r²SCAN predicts that Ba2Cu3O2Se2 (#139) has a plasma frequency of 1.72 eV, an rms Fermi velocity ⟨v_F²⟩^(1/2) of 2.92 ×10⁵ m/s, a resistivity–mean free path product (ρλ) of 53.6 ×10⁻¹⁶ Ω m², a min. plasma freq. of 0.16 eV, a maximum plasma frequency of 2.10 eV and a best-axis ρλ of 35.9 ×10⁻¹⁶ Ω m².

r²SCAN predicts that Rh3PtSn (#2) has a plasma frequency of 3.35 eV, an rms Fermi velocity ⟨v_F²⟩^(1/2) of 2.64 ×10⁵ m/s, a resistivity–mean free path product (ρλ) of 12.7 ×10⁻¹⁶ Ω m², a min. plasma freq. of 3.00 eV, a maximum plasma frequency of 3.67 eV and a best-axis ρλ of 11.2 ×10⁻¹⁶ Ω m².

r2SCAN+rVV10 predicts that TbTmH2Br4 (#187) has a minimum Tb–H interatomic distance of 2.18 Å, a minimum Tm–H interatomic distance of 2.18 Å, a minimum Tm–Br interatomic distance of 2.88 Å and a minimum Tb–Br interatomic distance of 2.91 Å.

r2SCAN+rVV10 predicts that Tl3TaSe3S (R3m) has an effective mass of electrons of 0.85 m_e.

r2SCAN+rVV10 gives RbLiSnTe2 (#12) an occupation n_4p per Rb atom of 6.0, a Rb 4p-band center vs. VBM (occupied states) of -11.51 eV, an occupation n_5s per Sn atom of 1.7, a Sn 5s-band center vs. VBM (occupied states) of -6.14 eV, an occupation n_5p per Sn atom of 2.2 and an occupation n_5s per Te atom of 1.8.

r²SCAN gives Sc2Mn3RhSi4 (#115) a resistivity × MFP, worst axis of 30.9 ×10⁻¹⁶ Ω m² and a degree of transport spin polarisation of -53 %.

r²SCAN predicts that ZrCoRhGa (#216) has a free-carrier plasma energy without interband screening of 3.20 eV, a lowest plasmon energy of 15.69 eV, a total solar absorptance of an opaque surface of 52 %, a visible transmittance T_vis at a film thickness of 10 nm of 23 % and an avg. Im ε_inter for λ from 800 to 2500 nm of 22.

r2SCAN+rVV10 gives Cs2AgHgCl6 (#139) an in-plane (ab) hole effective mass of 0.74 m_e and a hole effective mass along [001] of 1.4 m_e.

r²SCAN predicts that SrAu2Ge2 (#129) has a bulk modulus B0 of 81 GPa.

r²SCAN predicts that CuMg4O5 (#12) has a density of states effective mass for electrons of 12 m_e, a 300 K effective density of conduction-band states NC of 1.1e+21 per cm³, a spacing of the two lowest conduction bands in the spin channel of the CBM of 0.00 eV, a mh of 7.1 m_e, an effective hole mass for density of states calculations of 9.7 m_e and a valence-band effective DOS at 300 K of 7.6e+20 per cm³.

r²SCAN gives VCoNiPt (#47) (remark: metallic, and in good metals electrons carry most of the heat) a Pugh's ductility index (B/G) of 1.70, a longitudinal elastic wave velocity (vl) of 5.52 km s⁻¹, a shear wave velocity of 3.17 km s⁻¹, a Debye-averaged speed of sound of 3.52 km s⁻¹, a Debye temperature of 453 K and a κL,min of 1.2 W/mK.

r2SCAN with spin–orbit coupling predicts that Tl3La3HfS8 (#166) has a valence-band spin splitting of 0.00 meV, a spin-splitting parameter α of the valence band of 0.00 eV Å, a conduction-electron spin splitting of 0.00 meV and a spin-splitting strength α in the conduction band of 0.00 eV Å.

r2SCAN shifted to the HSE06 gap gives Na3Rh2VS6 (C2/m) a RI (λ = 589 nm, ⊥ ab plane) of 2.60, a refractive index n along [010] at λ = 589 nm of 3.25 and an a-axis refractive index at 589 nm of 3.26.

r²SCAN gives Mg2Pd3Cu (#164) an average Bader charge of Mg of 1.59 e, an average Bader charge of Pd of -1.07 e and an average Bader charge of Cu of 0.03 e.

r²SCAN predicts that Y4Ni13C4 (#65) has a mean atomic volume of 12.7 Å3/atom.

r2SCAN+U predicts that Sr4Mn3O10 (Cmce) has a Pugh's ductility index (B/G) of 1.91, a longitudinal elastic wave velocity (vl) of 6.14 km s⁻¹, a shear wave velocity of 3.41 km s⁻¹, a Debye-averaged speed of sound of 3.80 km s⁻¹, a Debye temperature of 486 K and a κL,min of 1.3 W/mK.

r²SCAN gives Ba6AgIn2N (#14) a magnetic moment of 0.20 Bohr magnetons per atom.

r²SCAN gives RhPd2Zn5 (#139) a small-sphere absorption in water over the 400–700 nm range of 22 μm²/μm³ and a small-sphere absorption in water over the 700–1350 nm range of 5.0 μm²/μm³.

r2SCAN+U gives TlCeNiF6 (P-31c) a minimum Ni–F interatomic distance of 2.02 Å, a minimum Ce–F interatomic distance of 2.32 Å and a minimum Tl–F interatomic distance of 2.79 Å.

r2SCAN+rVV10 predicts that K2Ag2TiS4 (C222) has a m*h,a of 0.53 m_e and a hole effective mass along [001] of 0.59 m_e.

r2SCAN+rVV10 gives C14H17F2NO4 (P-1) a minimum C–H interatomic distance of 1.08 Å, a minimum C–O interatomic distance of 1.21 Å, a minimum C–C interatomic distance of 1.33 Å, a minimum C–F interatomic distance of 1.35 Å and a minimum C–N interatomic distance of 1.38 Å.

r²SCAN gives BaAg8Al4 (I4/mmm) an optical dielectric constant (real part, 633 nm) of -11 and an ε″(633 nm) of 16.

r²SCAN gives Y2ScIr2 (#12) an elastic tensor component C11 of 117 GPa, an elastic tensor component C12 of 95.0 GPa, an elastic tensor component C13 of 86.6 GPa, an elastic tensor component C22 of 142 GPa, an elastic tensor component C23 of 96.4 GPa and an elastic tensor component C33 of 151 GPa.

r²SCAN predicts that Nb3Ru5 (#65) has a computed bandgap of 0.00 eV.